DFT results

Formula & Symmetry & System & Functional & Result \\
\hline
orthorhombic titanium disulfide (TiS$_{2}$) & No. 60 & - & HSE & computed direct band gap 1.157 eV \\
rhombohedral InAl$_{5}$N$_{4}$As$_{2}$ & No. 146 & under biaxial strain of +0.8% in the (0001) plane & PBE0 & computed direct band gap 3.056 eV \\
rhombohedral Sn$_{3}$NO$_{4}$F$_{3}$ & No. 146 & - & HSE & computed direct band gap 2.764 eV; hole effective mass m$_{h}$* harmonically averaged over directions 3.086 m_e \\
SrGaAlS4 & P4/nbm & at the lattice parameters of SrGaAlSe4 & HSE & computed direct band gap 3.601 eV \\